Calculated properties

Formula & Symmetry & Method & Remark & Result \\
\hline
Hf$_2$Pd$_9$Sn & P4/mmm, No. 123 & r2SCAN meta-GGA & - & hafnium 5d occupation number per atom 2.7; mean energy of the filled hafnium 5d states measured from the Fermi level -3.55 eV; palladium 4d occupation number per atom 9.3; mean energy of the filled palladium 4d states measured from the Fermi level -3.42 eV; tin 5s occupation number per atom 1.4; mean energy of the filled tin 5s states measured from the Fermi level -7.88 eV \\
NaBaMoF6 & P312 & r²SCAN+U & - & local magnetic moment on Mo 1.76 μ_B; local magnetic moment on F 0.03 μ_B \\
Zr2Ni9In & P4/mmm & r2SCAN meta-GGA & metallic, and in good metals electrons carry most of the heat & B/G ratio 2.25; speed of sound (longitudinal) 5.70 km s⁻¹; sound velocity v$_T$ (shear mode) 3.01 km s⁻¹; average acoustic velocity 3.36 km s⁻¹; Debye temperature θ$_D$ 429 K; lower limit of lattice thermal conductivity 1.2 W/mK \\
V$_5$CrFe$_2$ & I4/mmm, No. 139 & r2SCAN meta-GGA & - & intensity reflection coefficient at 450 nm 58 %; intensity reflection coefficient at 550 nm 58 %; intensity reflection coefficient at 633 nm 55 %; intensity reflection coefficient at 650 nm 55 % \\
Zr$_2$TiNi$_4$As$_4$ & Pm, No. 6 & r2SCAN meta-GGA & - & heat of formation -0.81 eV/atom \\
TiPd$_3$ & P6$_3$/mmc, No. 194 & r2SCAN meta-GGA & - & PDOS(E$_F$) of titanium 3d orbitals per eV per atom of Ti 0.65; PDOS(E$_F$) of palladium 4d orbitals per eV per atom of Pd 0.22 \\
UHfSe$_4$ & C2/m, No. 12 & r²SCAN+rVV10 & - & saturation magnetic polarisation J$_s$ 0.14 T; spin polarization at E$_F$ 100 % \\
MgZn$_2$Se$_3$ & Cc, No. 9 & r2SCAN meta-GGA & - & m* of holes at 4° from the normal to (001) 0.71 mₑ; effective hole mass parallel to b 0.93 mₑ; effective mass of holes at 4° to the a-axis 0.95 mₑ \\
GaS & P$\bar{6}$m2, No. 187 & r²SCAN + SOC & - & SOC-induced valence-band spin splitting 0.00 meV; spin splitting of the conduction band 0.00 meV \\
Sc$_2$CoIr & P4/mmm, No. 123 & r2SCAN meta-GGA & - & Co quadrupolar coupling magnitude 8.03 MHz; highest nuclear quadrupole resonance frequency of cobalt 1.72 MHz \\
CaAuZnGa2 & Imm2 & r2SCAN meta-GGA & - & modulus of rigidity (G) 27.4 GPa; modulus of elasticity 73.2 GPa; Poisson's coefficient ν 0.34; mass density 7.50 g/cm3; hydrostatic bulk modulus 73.8 GPa; A^U 0.29 \\
rhombohedral C12H36AlCl3O6S6 & R-3 & r²SCAN+rVV10 & - & O quadrupolar coupling magnitude 10.7 MHz; highest nuclear quadrupole resonance frequency of oxygen 3.20 MHz; electric field gradient V$_{zz}$ at S -21.6 ×10²¹ V/m²; η$_Q$(S) 0.58; S quadrupolar coupling magnitude 36.2 MHz; highest nuclear quadrupole resonance frequency of sulfur 19.1 MHz \\
BaLaRh2N2 & P-4m2 & r2SCAN meta-GGA & - & shortest Rh–N distance 1.91 Å; shortest La–N distance 2.62 Å; shortest Ba–N distance 2.90 Å \\
CsGd$_2$Ag$_3$Se$_5$ & Cmcm, No. 63 & r²SCAN+rVV10 & - & cesium 5p occupation number per atom 6.0; occupied Cs 5p band centre relative to the VBM -8.25 eV; silver 4d occupation number per atom 9.8; occupied Ag 4d band centre relative to the VBM -3.77 eV; gadolinium 5d occupation number per atom 1.9; gadolinium 4f occupation number per atom 7.1 \\
Y(CN$_2$)F & P2$_1$/m, No. 11 & r2SCAN meta-GGA & - & elastic constant C$_{11}$ 261 GPa; elastic constant C$_{12}$ 85.6 GPa; elastic constant C$_{13}$ 74.7 GPa; elastic constant C$_{22}$ 195 GPa; elastic constant C$_{23}$ 64.3 GPa; elastic constant C$_{33}$ 124 GPa \\
Pd3Cu2Ga & Cmmm & r2SCAN meta-GGA & - & resistivity–mean free path product along the worst axis 16.7 ×10⁻¹⁶ Ω m² \\
LaCu$_2$Al$_2$ & I4/mmm, No. 139 & r2SCAN meta-GGA & - & unscreened Drude plasma frequency ħω_p 5.22 eV; smallest principal value of unscreened ħω_p 4.22 eV; lowest plasmon excitation energy 13.22 eV; Q$_{LSP}$ (−ε′/ε″) at 633 nm 0.11; percentage of solar radiation absorbed by an opaque slab 38 %; T$_{lum}$ (film thickness 10 nm) 26 % \\
LiCuPu$_2$O$_2$Se$_2$ & P$\bar{4}$m2, No. 115 & r2SCAN meta-GGA & - & electron eff. mass (ab plane) 2.8 mₑ \\
Y$_2$CuSn$_3$ & Fmmm, No. 69 & r2SCAN meta-GGA & - & calculated energy gap including spin-orbit interaction 0.00 eV \\
La2ZnIn & Fm-3m & r2SCAN meta-GGA & - & saturation magnetic polarisation J$_s$ 0.069 T; spin polarization at E$_F$ -9 % \\
CaCo$_2$(PO$_4$)$_2$ & C2/c, No. 15 & r²SCAN+U & - & electric field gradient V$_{zz}$ at Ca 1.47 ×10²¹ V/m²; η$_Q$(Ca) 0.99; Ca quadrupolar coupling magnitude 1.46 MHz; highest nuclear quadrupole resonance frequency of calcium 0.279 MHz \\
LiNb$_2$O$_5$ & Cmcm, No. 63 & r2SCAN meta-GGA & - & elastic constant C$_{44}$ 41.5 GPa; elastic constant C$_{55}$ 43.6 GPa; elastic constant C$_{66}$ 39.1 GPa \\
tetragonal Mn2NiPtN & #123 & r2SCAN meta-GGA & - & optical dielectric constant (real part, 633 nm) 3.1; absorptive part ε$_2$ of the complex permittivity for 633 nm light 21 \\
NbPo2 & R3m & r²SCAN+rVV10 & - & magnitude of the Nb spin magnetic moment with spin-orbit coupling 0.68 μ_B; total spin magnetization with SOC 0.89 μB per formula unit \\